Calculated properties

We ran HISS on Au on Si's site next to In on Si's site in diamond cubic Si (Fd-3m) (net spin 2 μB at charge 0 and 1 μB at charge -1) (remark: the spin is unsure) and found that its configuration coordinate displacement ΔQ for the 0/-1 transition is 2.40 amu^½ Å and its largest shift in atomic position between the relaxed 0 and -1 charge states is 0.13 Å.
When an H atom (neighbours Ga at 1.54 Å (which has 3 O); nearest O at 2.86 and 2.86 Å) at an O vacancy holding one H (charge -1; as H on metal; the missing O was bonded to 3 In and 1 Ga; nearest metals Ga at 1.9 Å, In at 2.6 Å, In at 2.7 Å, In at 3.1 Å and Ga at 3.2 Å) in amorphous InGaZnO4 of low density (5.53 g/cm³) is calculated with LAK on r²SCAN geometries (remark: such values missed their lab check, which had only other elements; a learned potential made the glass; metals trap two of the electrons, and in HSE06 such forms are almost never as stable as charge +1; includes a lasting rearrangement of the glass), the ²H quadrupole coupling constant C_Q is 0.081 MHz and the η (EFG) is 0.04.
We ran LDA on lanthanum and tantalum co-doped Hf0.5Zr0.5O2, monoclinic P21/c polymorph, 6.25% and 6.25% of cation sites respectively (on a (001) polar-phase template at -2% epitaxial strain, in its own energetically favored orientation, one Hf14Zr14La2Ta2O64 quasirandom configuration) (remark: not checked against measurements) and found that its calculated E_g (counting any defect levels) is 3.45 eV.
We ran rev-vdW-DF2 on the band of the Si-C stretch of CH2 bonded to C and Si (mixed with the skeletal bend at Si bonded to C, two Cl and O; symmetric Si-O stretch of O bonded to two Si; one mode per cell) at the reacting site after the step O-H* + Si(nPr)Cl3 → O-Si(nPr)Cl2* + HCl on low-cristobalite SiO2(101) (single-silanol coverage: 4.9 nm⁻²) (cell covering 1.6 square nanometres) (remark: not checked against measurements; the product may have lower forms) and found that its I_IR per cell (E ⊥ surface) is 0.3 km/mol.
We ran TASK on r²SCAN geometries on Si3Ge in the P-4m2 structure with 12.5% Te occupancy of the Ge sublattice (1.5×10²¹ cm⁻³) (periodically doped ordered alloy, neutral impurities, r2SCAN cell parameters from before doping, excluding SOC) (remark: not checked against measurements) and found that its E_V(doped) − E_V(undoped) with the host cores aligned is -0.188 eV, its Bloch spectral weight of the VB edge is 96 %, its percentage contribution of tellurium to the valence band maximum (VBM) is 5.2 %, its E_C(doped) − E_C(undoped) with the host cores aligned is -0.648 eV, its spectral weight retained by the conduction band edge is 79 % and its Te-projected weight of the conduction-band edge is 11 %.
We ran RPBE on rescaled r²SCAN geometries on (100) cleavage of IrAl (Pm-3m) (cleaved with a step, in-plane cell dimensions 4.23 × 4.23 Å) (remark: not checked against measurements) and found that its relaxed W_sep (two-surface total, lowest-energy r2SCAN geometry found) is 4.11 J m-2.
We ran r²SCAN+rVV10 on Ruddlesden-Popper-type Sr3Ti2O7 ((001) film, -0.5% epitaxial strain, I4/mmm phase, ideal RP cell axes, a ≤ b) (remark: not checked against measurements) and found that its unit-cell dimension a is 3.871 Å, its unit cell parameter b is 3.871 Å, its unit cell parameter c is 20.361 Å, its cell volume divided by the number of formula units is 152.56 Å^3 and its avg. ∠M–X–M (X = anion linking MX₆ octahedra) is 178.6 degrees.
We ran rev-vdW-DF2//r²SCAN+rVV10 on the reaction OH(surface) + 1/2 Cl2(g) → Cl(surface) + 1/2 O2(g) + 1/2 H2(g) on AlN(10-10), with one OH on each top Al and one H on each top N, after replacing 4.3 OH per nm² by Cl (simulation cell with a 0.93 nm² cross-section parallel to the surface) (remark: not checked against measurements; the starting surface has a lower form) and found that its integral reaction energy at this coverage, averaged from zero coverage is 1.47 eV.
When the gas-phase reaction HN(CH3)2 + SiF(OSiH3)3 → HF + Si(OSiH3)3(N(CH3)2) (second reactant: a molecular model of a fluoride; surface modeled: silica) is calculated with ωB97X-D3(BJ), the activation entropy ΔS‡ at 298 K and 1 bar for the singlet pathway from isolated reactants is -206.1 J/(mol K) and the ZPVE term in the enthalpy barrier for the singlet channel with respect to infinitely separated reactants is 6.2 kJ/mol.
We ran RPBE on r²SCAN+rVV10 geometries on one Mn atom on a free-standing graphene membrane with a F-terminated nanopore made by removing one six-membered ring, with 6 rim atoms bearing one F each (remark: not checked against measurements; the top is a crossing of two electronic states; a trap on the path costs more to leave) and found that its penetration barrier through the sheet from the landing site is 1.31 eV.
We ran ωB97M-V/SMD//B3LYP-D4 on the first intermediate in the aqueous cleavage of the Si-O bond of Si(OH)3-OH by HF with HCl (3 further explicit waters, etchant at 1 mol/L, its parts already together, associative path; at this point: adduct) and found that its Wiberg bond index of the Si–O bond to the leaving group is 0.68, its IAO atomic charge at the Si centre is 1.93 e, its leaving O atom charge (IAO) is -0.88 e and its WBI of the newly formed Si–F bond is 0.49.
We ran rev-vdW-DF2 on r²SCAN+rVV10 geometries on the reaction Si-C + H2O → Si-OH + H-C of one molecule with one Si-C bond in amorphous Si46N32C26H28 (SiCN:H, [H] = 21 at.%) (single site chosen for a low-energy transition state: bond length 1.92 Å, Si under attack with 2 N and 2 C neighbors, departing C with 1 H and 3 Si neighbors and angles to the bond of 84°, 111° and 113°) (remark: barely checked against measurements; the glass is a bond-switching model; other bonds change too; this glass's gap and easiest reactions may be those of defects; probably about 0.2 eV too low, to judge by coupled cluster on molecules; the highest of 2 saddles; a higher saddle may lie on the way; counted from a lower form of the glass) and found that its relative TS energy ΔE_TS (w.r.t. the gas-phase reactant and guest-free glass) is 0.62 eV.
When the gas-phase reaction WF6 + Si(OH)(OSiH3)3 → W(OSi(OSiH3)3)F5 + HF (second reactant: a molecular model of a lone silanol; surface modeled: silica) is calculated with ωB97X-D3(BJ), the length of the reacting W–F bond in the first reactant is 1.84 Å, the Mayer bond index for the W-F bond that reacts in the first reactant is 1.09, the net charge on the W atom in reactant 1 by Hirshfeld partitioning is 0.99 e, the r(H-O) for the reacting bond of reactant 2 is 0.96 Å and the Mayer bond order of the reacting H-O bond in the second reactant is 0.93.
When substitutional Sb at the Zr site 1.1 Å below the Si-terminated ZrSi2(021) surface (axes c < a < b, Sb relaxes off the site) is calculated with rev-vdW-DF2, the vertical position of Sb above the clean surface's outermost atoms is 0.90 Å, the displacement Δr of Sb from its nominal lattice site is 1.99 Å, the shortest d(Sb–Si) is 2.70 Å, the Bader charge on Sb is 0.11 e and the maximum displacement of the host atoms is 0.50 Å.
When Ge on Li's site in ferroelectric LiTaO3 (R3c) is calculated with r²SCAN with HSE06 band edges (remark: the host's gap is unsure), the trap level E_t − E_v (+3/+1) is 3.97 eV and the trap depth E_c − E_t (+3/+1) is 1.47 eV.
We ran PBEsol on the N_i defect in Rh (Fm-3m) (remark: not checked against measurements) and found that its formation energy above that of the most favorable N site is 0.00 eV.
We ran transition-state theory on rev-vdW-DF2//r²SCAN+rVV10 on the reaction Hf(NMe2)4 → Hf(NMe2)3* + NMe2* (Hf(NMe2)4 = tetrakis(dimethylamido)hafnium) at a full inhibitor layer of acetic acid (bound by AcOH → C2H3O2* + ½ H2; 7.4 per nm²) on bare W(110) (1.48 nm² cell, gas at 10 Pa) (remark: not checked against measurements; from a constrained structure, not a true saddle; the inhibitors move aside, over an unknown barrier; with estimated vibrations) and found that its decadic logarithm of the rate coefficient in s⁻¹ for reaction out of the adsorbed state at 250 °C is -55.1.
We ran ωB97M-V//r²SCAN+rVV10 on the reaction [C2H5O]* + HfI4 → I* + [C2H5O]HfI3 at a full inhibitor layer of ethanol (bound by EtOH + OH* → C2H5O* + H2O; 5.9 per nm²) on amorphous HfO2 surface with an OH density of 6.7 nm⁻² (cell footprint 1.19 nm²) (remark: not checked against measurements; one patch of a glass that a learned potential made; other bonds change too) and found that its overall reaction energy, separated reactants to separated products is 0.06 eV.
We ran RPBE//rev-vdW-DF2 on the dissociation of adsorbed (CH3)3CNH into adsorbed (CH3)3CN and H on Mo(110) (remark: not checked against measurements) and found that its reaction energy E_rxn, non-interacting separate adsorbates is -1.04 eV.
We ran HSE06 on r²SCAN geometries on an H atom (nearest O at 0.978 and 2.61 Å; its O has Ga at 1.89 Å (which has 4 O), Ga at 2.11 Å (5 O)) at interstitial H (charge 0; as a hydroxyl; nearest metals Ga at 2.4 Å, Ga at 2.6 Å, Ga at 2.6 Å, Ga at 3.2 Å and Ga at 3.2 Å) in amorphous Ga2O3 (remark: a learned potential made the glass; this form is never the stable one in HSE06) and found that its integrated s spin density within the atom's PAW sphere is -0.003 electrons.
When wurtzite Al0.75Sc0.25N doped with 2.08% Gd on the cation sites (0 GPa, Al35Sc12GdN48 quasirandom supercell, single configuration) is calculated with PBEsol (remark: not checked against measurements), the a-axis length is 3.239 Å and the c lattice parameter is 5.011 Å.
When the gas-phase dissociative ionization e⁻ + ZnCpCl → ZnCp + Cl⁺ + 2 e⁻ is calculated with r²SCAN-D4//ωB97X-D3(BJ) (remark: not checked against measurements), the reaction threshold energy from thermochemistry at 0 K is 17.36 eV.
We ran RPBE//rev-vdW-DF2 on CO2_ads → CO_ads + O_ads on aluminum-terminated Al3Ti(110) and found that its E_a from the adsorbed reactant is 0.11 eV and its energy of the activated complex relative to the reactant in the gas phase is 0.11 eV.
We ran dielectric-dependent range-separated hybrid r²SCAN on S on Zr's site in free-standing monolayer 1T-ZrS2 (remark: the defect holds the carrier little better than the perfect sheet does; one charge is never the lowest in HSE06 (negative U); such values missed their lab check) and found that its trap level E_t − E_v (+1/0) is 0.15 eV, its trap depth E_c − E_t (+1/0) is 2.71 eV and its vacuum-referenced (+1/0) charge transition level is -7.36 eV.